Calculated properties

Formula, Space group, System, Theory, Result, measured
NiAs-type NiBi, -, "lead replacing bismuth, 1 in 16", PBEsol, lattice parameter along the a axis 4.105 Å; c-axis length 5.160 Å; avg. dopant–NN distance (6 neighbors) 2.707 Å; relative variation of the volume per atom -0.130 %, -
Al3In, "I4/mmm, #139", -, PBEsol, lattice parameter along the a axis 4.115 Å; c-axis length 8.818 Å, -
L12 Fe3Pt, -, -, PBEsol, lattice parameter along the a axis 3.672 Å, "a = 3.73 Å (L1_2, ordered, below 850 C)"
BiSb3Se4Te2, "P1, #1", "lead replacing antimony (site 1 of 3), 1 in 9", PBE+D3(BJ), lattice parameter along the a axis 4.146 Å; unit cell dimension b 7.174 Å; c-axis length 9.892 Å; avg. dopant–NN distance (3 neighbors) 2.944 Å; relative variation of the volume per atom -0.151 %, -
InTiF4, "P-43m, #215", -, PBEsol, lattice parameter along the a axis 5.077 Å; density 3.028 g/cm^3; mean nearest-neighbour distance 1.972 Å; separation of the closest pair of atoms 1.859 Å, -
W3Mo2, I4/mmm, -, PBEsol, lattice parameter along the a axis 3.146 Å; c-axis length 15.71 Å, -
GaAl4As5, "Cm, #8", -, PBEsol, lattice parameter along the a axis 6.961 Å; unit cell dimension b 20.10 Å; c-axis length 4.020 Å, -
alpha-GaN, -, "aluminum replacing gallium, 1 in 18", PBEsol, lattice parameter along the a axis 3.177 Å; c-axis length 5.175 Å; avg. dopant–NN distance (4 neighbors) 1.900 Å; relative variation of the volume per atom -0.437 %, -
Ag2Se, "Cmcm, #63", -, PBEsol, lattice parameter along the a axis 4.603 Å; unit cell dimension b 7.765 Å; c-axis length 7.276 Å; density 7.527 g/cm^3; mean nearest-neighbour distance 2.533 Å; separation of the closest pair of atoms 2.501 Å, "Ag2Se (α, orthorhombic, P212121): density 8.25 g/cm³ (pycnometric)"
AlIn3As4, "P-43m, #215", "iron replacing indium, 1 in 12", PBEsol, lattice parameter along the a axis 5.943 Å; avg. dopant–NN distance (4 neighbors) 2.390 Å; relative variation of the volume per atom -1.919 %, -
TiO2, C2, "F substituting for O (site 3 of 5), 1 in 16", PBEsol, lattice parameter along the a axis 8.688 Å; unit cell dimension b 13.67 Å; c-axis length 5.593 Å; avg. dopant–NN distance (2 neighbors) 1.941 Å; relative variation of the volume per atom 2.336 %, -
LiTiO2, "P4/mmm, #123", -, PBE, lattice parameter along the a axis 2.969 Å; c-axis length 3.978 Å; density 4.109 g/cm^3; mean nearest-neighbour distance 1.989 Å; separation of the closest pair of atoms 1.989 Å, "LiTiO2 (Fm-3m): density 3.8 g/cm³ (powder, cubic, disordered Li and Ti)"
SiGe, "R3m, #160", under +0.5% of biaxial strain in the (0001) plane ({111} on the underlying cubic axes), PBEsol, lattice parameter along the a axis 7.875 Å; c-axis length 9.584 Å, -
galena (PbS), "Fm-3m, #225", -, PBE, lattice parameter along the a axis 6.003 Å; density 7.346 g/cm^3; mean nearest-neighbour distance 3.002 Å; separation of the closest pair of atoms 3.002 Å, "a = 5.936 Å (cubic, 299 K), density 7.5 g/cm³ (300 K)"
InAlPSb, "P3m1, #156", -, PBE, lattice parameter along the a axis 4.301 Å; c-axis length 7.049 Å; density 4.330 g/cm^3; mean nearest-neighbour distance 2.516 Å; separation of the closest pair of atoms 2.389 Å, -
epsilon-GaTe, -, "bromine replacing tellurium (site 1 of 2), 1 in 16", r2SCAN+D3(BJ), lattice parameter along the a axis 4.073 Å; c-axis length 16.85 Å; avg. dopant–NN distance (3 neighbors) 2.716 Å; relative variation of the volume per atom 0.079 %, -